Simulation summary

compound  symmetry  system  functional  remark  result
BHfRh$_3$  Pm-3m  structure optimized with r2SCAN  PBEsol  its Fermi surface is small, so slight doping could change this greatly; it has a gap, or nearly one, in some functional, so may be no metal  ρλ at constant λ 537 ×10⁻¹⁶ Ω m²
the gas-phase dissociative electron attachment e⁻ + NClBr2 → NClBr + Br⁻  -  -  ωB97M-V//ωB97X-D3(BJ)  not checked against measurements  thermochemical reaction threshold ΔE(0 K) -2.20 eV
6-atom Ni cluster on the TiN(111) surface terminated with a monolayer of NH substituting for the next N layer  -  lowest in energy among the flat-lying isomers  r²SCAN+rVV10  a lower flat form between the capping groups may have been missed; an idealized termination  shortest Ni-Ni internuclear distance in the cluster 2.22 Å; d$_{min}$(H_surf) 2.15 Å; cluster charge by Bader (QTAIM) partitioning -0.30 e; m$_s$ of the cluster (Hirshfeld, net) 5.1 μB; binding energy of the cluster to the surface, relative to the free cluster in the same frozen geometry (positive if bound) 1.62 eV
pristine Ru(0001)  -  dichlorobis(cyclopentadienyl)hafnium adsorbed on a full inhibitor layer of aniline (bound by aniline → C6H6N* + ½ H2; 1.9 per nm²), 1.57 nm² slab cell, gas phase at 10 Pa  transition-state theory on rev-vdW-DF2//r²SCAN+rVV10  not checked against measurements; with estimated vibrations  log10 of the equilibrium fractional coverage of the molecular (non-dissociated) precursor state at 250 °C, ignoring its reactions -5.7
removal of one chlorine atom from an isolated SbHCl molecule to leave SbH  -  -  CCSD(T)//ωB97X-D3(BJ)  not checked against measurements  BDE at 0 K 3.05 eV
amorphous Zr$_{61}$Ni$_{39}$ with one Ni atom replaced by Al  -  mean value over the sites sampled  RPBE on r²SCAN geometries  not checked against measurements; a learned potential made the glass; only 2 sites gave a value; sites were chosen for an easy hop of the host's atom  migration barrier into a neighboring Ni vacancy 0.16 eV
CSi  F-43m  γ-line for a rigid shift of 1/2[1-10] on the (111) plane, shuffle plane, 2% in-plane biaxial compression  r2SCAN  not checked against measurements  unstable SFE with out-of-plane relaxation only 4093 mJ/m²; normalized displacement at the GSFE curve maximum, with atoms relaxed only normal to the fault plane 0.5; maximum restoring stress, relaxation along the plane normal only 44.11 GPa
Si(100) 2×1 with both atoms of every dimer bearing one H, and Cl in place of 3.4 H per nm²  -  removal of one surface atom as SiCl(g), 1.18 nm² slab cell  RPBE//r²SCAN+rVV10  not checked against measurements; an upper bound  energy of removal at the most favourable site found, using surface ligands where any are needed 5.22 eV
zincblende GeSi  -  Be substitutional on Si, ordered host, defect in charge state -2, excluding free-carrier scattering  HSE06 (partly with r²SCAN force constants) + T-matrix and Boltzmann transport  the same calculation in r2SCAN missed its lab check on dopants that give free carriers; the change in the bonds probably reaches beyond the atoms calculated; the real, disordered material conducts heat much less well  threshold defect concentration (10% decrease in lattice thermal conductivity κ$_{lat}$, 300 K) 3.2e+19 cm^-3; threshold defect concentration (50% decrease in lattice thermal conductivity κ$_{lat}$, 300 K) 4e+20 cm^-3
AlBrI⁺ → AlI⁺ + Br (gas phase)  -  -  ωB97M-V//ωB97X-D3(BJ)  not checked against measurements  dissociation energy at 0 K 3.67 eV
β-Si$_3$N$_4$(0001) with 6.0 surface NH$_2$ and 6.0 surface NH species per square nanometre  -  reaction N-H* + SiH3(NSi2H6) → N-SiH2(NSi2H6)* + H2 (first ligand exchange), in-plane supercell area 1.50 nm²  transition-state theory on ωB97M-V//r²SCAN+rVV10 with a CCSD(T) cluster correction  r2SCAN+rVV10 missed its lab check on barriers  base-10 logarithm of the per-site rate (s⁻¹, per free site) of barrier crossing from the gas at 1 Torr and 100 °C -13.1; base-10 logarithm of the per-site rate (s⁻¹, per free site) of barrier crossing from the gas at 1 Torr and 200 °C -10.6; base-10 logarithm of the per-site rate (s⁻¹, per free site) of barrier crossing from the gas at 1 Torr and 300 °C -8.9; base-10 logarithm of the per-site rate (s⁻¹, per free site) of barrier crossing from the gas at 1 Torr and 400 °C -7.7; log k (base 10, s⁻¹) referenced to the adsorbed state, T = 100 °C -7.4; log k (base 10, s⁻¹) referenced to the adsorbed state, T = 200 °C -3.6
ClF3 adsorbed on bare C54-TiSi2(001)  -  coverage 0.64 per nm², reacted: split into Cl (on Ti) and 3 × F (on Ti), 3 Cl-F bonds opened  optB88-vdW  the thin slab distorts; the surface is metastable, as it has a lower form  shortest bond from adsorbate Cl to surface Ti 2.25 Å
splitting of adsorbed C2 into 2 adsorbed carbon atoms on the (111) face of Al$_3$Sc terminated by aluminum and scandium  -  -  harmonic transition-state theory on rev-vdW-DF2  this method missed its lab check on barriers; an adsorbed atom has sunk below the surface  log10 k$_b$ (s⁻¹ per site, unit coverages) at 300 °C -2.7
Al(CH$_3$)$_2$(a) + MoOF$_4$(a) → Al(CH$_3$)$_2$F(a) + MoOF$_3$(a) on a Mo(110) surface  -  -  harmonic transition-state theory on optB88-vdW//rev-vdW-DF2  the same calculation in rev-vdW-DF2 missed its lab check on barriers; a pose with a barely broken bond is lower; only an estimate, as no saddle converged  log10 k$_b$ (s⁻¹ per site, unit coverages) at 300 °C 3.2
interstitial O$_2$ molecule in amorphous In-Ga-Zn oxide (In:Ga:Zn = 2:1:1)  -  charge 0, as a triplet O2 molecule, with O bonded to In at 2.54 Å, In at 2.57 Å, and O bonded to no metal  r2SCAN  a learned potential made the glass  bond distance R_O–O 1.215 Å; highest harmonic vibrational frequency of the defect atoms (host fixed) 1466 cm^-1; average net Bader charge on that O -0.09 e
wurtzite GaN  P63mc  Cr on Ga's site, charge +1, spin 1, about C3v symmetry, nucleus: Ga with 4 N at 1.94 to 1.96 Å, 6.07 Å from the atom with the most spin, mean of 6 alike  PBEsol on HSE06 geometries  the isotropic part lacks core polarization  ⁶⁹Ga isotropic hyperfine coupling 1.14 MHz; ⁶⁹Ga anisotropic hyperfine parameter b (A∥ = a + 2b) 0.09 MHz
Ru-substituting S at the [001] symmetric tilt Σ5 (310) grain boundary in CsCl-type RuAl  -  Ru substitutional site, 0.4 Å off the boundary plane, 1 solute/0.84 nm²  r2SCAN  not checked against measurements  segregation energy from substitutional solution in the RuAl bulk (negative when the solute is bound) -1.00 eV
free-standing Hf$_{0.5}$Zr$_{0.5}$O$_2$ slab (parent phase: polar orthorhombic Pca21, orientation: (001), cation layers: 6)  -  polarization along c, Hf and Zr on alternating planes, (1×2) surface cell of 53 Å² with 1 OH⁻ bound to the positive side and 1 H⁺ to the negative side  one-shot HSE06 on r²SCAN+rVV10 orbitals and geometries  not checked against measurements; sensitive to the arrangement of H; the k-mesh can miss a band edge  electron affinity (EA) based on the bulk conduction band edge, on the face with positive polarisation charge 2.99 eV; electron affinity E$_{vac}$ − E$_C$ (bulk E$_C$, surface with negative bound polarization charge) 1.95 eV
aqueous cleavage of the Si-O bond of Si(OSiH3)2(CH3)-OSiH3 (a cluster model of a low-k organosilicate) by acetic acid  -  3 extra explicit H2O, [etchant] = 1 M, direct route, no adduct  B3LYP-D4/C-PCM  this method missed its lab check  Gibbs free energy at 25 °C of the upper point relative to the lower point (points taken from the ωB97M-V barrier) 99.2 kJ mol⁻¹
(010) surface of fluorinated β-Ga$_2$O$_3$, 11.6 F atoms/nm²  -  ligand transfer F* + AlCl(CH3)2 → Cl* + AlF(CH3)2, which hands Cl to a top Ga atom (originally bonded to 3 F and 2 O; already with 1 Cl in place of as many F), 1.37 nm² slab cell  RPBE//r²SCAN+rVV10  r2SCAN+rVV10 missed its lab check on barriers; a higher saddle may lie on the way; the surface is metastable, as it has a lower form  activation barrier relative to the adsorbed state 0.50 eV; energy of the TS referenced to the separated reactants -0.02 eV
gaseous AlF3(CO)  -  name: carbonyltrifluoroaluminium  r²SCAN-D4//ωB97X-D3(BJ)  not checked against measurements  vertical ionization energy 13.06 eV; VEA 0.39 eV; electron affinity E(optimized neutral) − E(optimized anion) 1.50 eV; negative-ion vertical detachment energy 2.61 eV
gaseous SiF3(NMe2)  -  name: (dimethylamino)trifluorosilane  binary-encounter-Bethe (BEB) theory on Hartree-Fock orbitals with an ωB97M-V threshold  not checked against measurements  peak total electron-impact ionisation cross-section 11.8 Å²; peak position of the electron-impact ionization cross section 96 eV
ligand redistribution WF$_6$(g) + Al(CH$_3$)$_3$(g) → W(CH$_3$)F$_5$(g) + Al(CH$_3$)$_2$F(g)  -  -  CCSD(T)//ωB97X-D3(BJ)  not checked against measurements  enthalpy of reaction at 298 K -37.2 kJ mol⁻¹
Ti-doped antipolar orthorhombic Pbca ZrO$_2$ with 6.25% of the cation sites occupied by Ti  -  ε$_{xx}$ = ε$_{yy}$ = +2% referred to the polar phase's (111) plane, this phase's own lowest-energy orientation, one SQS realization, Zr$_{30}$Ti$_2$O$_{64}$  r²SCAN+rVV10  not checked against measurements  shortest axis of the pseudocubic unit cell 5.063 Å; intermediate axis length of the pseudocubic unit cell 5.108 Å; longest pseudocubic lattice parameter 5.294 Å